Task: estimate the RPBE result for Ru substitution for Si at the (112)[1-10] symmetric tilt GB in C11b-type MoSi2 (one solute atom per 0.82 nm²) (remark: not checked against measurements; the solute relaxes over 1 Å off that site).
Answer: min E_seg vs. substitutional solute in bulk MoSi2 (E_seg < 0: segregation favored) -2.42 eV

Q: What does r²SCAN give for S substituting for Mo at the coincidence interface of tetragonal MoSi2(110) with β-Si3N4(0001) (one solute atom per 0.53 nm², matched at 3:1 surface cells, rotated by 29.9°, Si3N4 strained by 3.1% and 2.8%) (remark: not checked against measurements; an idealized interface, with no sites tried inside the Si3N4)?
A: The min E_seg vs. substitutional solute in bulk MoSi2 (E_seg < 0: segregation favored) is -5.18 eV.

Q: What does r²SCAN give for S substituting for Si at the coincidence interface of tetragonal MoSi2(110) with Si-terminated 3C-SiC(111) (substituting on the most compressed Si site, one solute atom per 0.71 nm², matched at 4:9 surface cells, rotated by 0.1°, SiC strained by -2% and -2.3%) (remark: not checked against measurements; an idealized interface, with no sites tried inside the SiC)?
A: The impurity segregation energy with respect to a substitutional lattice site in bulk MoSi2 (negative if bound) is -1.05 eV.

Q: What does r²SCAN give for S substituting for Mo at the coincidence interface of tetragonal MoSi2(110) with Ti(0001) (substituting for Mo 0.6 Å from the interface plane, towards the Ti, one solute atom per 0.71 nm², matched at 4:9 surface cells, rotated by 0.1°, Ti strained by 2.8% and 2.5%) (remark: not checked against measurements; an idealized interface, with no sites tried inside the Ti; the solute relaxes over 1 Å off that site)?
A: The impurity segregation energy with respect to a substitutional lattice site in bulk MoSi2 (negative if bound) is -3.67 eV.